Compound & Case & Functional & Remark & Adsorption energy before reaction (negative if bound) [eV] & Overall reaction energy, separated reactants to separated products [eV] & ΔE from separated reactants to adsorbed products, prior to desorption [eV] & Energy to desorb the gaseous product [eV] \\
\hline
SiO2(0001) (α-quartz) bearing 9.7 F nm⁻² & etch step (*O)SiF3 + F(g) → *O• + SiF4(g) (F• breaking the last Si-O back bond, from the Si side; once the site has reacted with 1 HF), 1.44 nm² cell & HSE06-D3(BJ)//r2SCAN+rVV10 with a CCSD(T) cluster correction & not checked against measurements & 0.04 & -0.45 & -0.82 & 0.38 \\